Simulation summary

We ran HSE06 (partly with r2SCAN force constants) + T-matrix on beryllium incorporated on the carbon sublattice in 4H-SiC (4H polytype, Be displaced from the quasi-cubic C site into a vacancy-interstitial-like configuration, q = +4) (remark: not checked against measurements; the defect's scattering is probably a little low; a weak resonance can come from the cell's size; from a small supercell, whose images affect the defect strongly) and found that its resonant phonon-scattering frequency is 4.5 THz.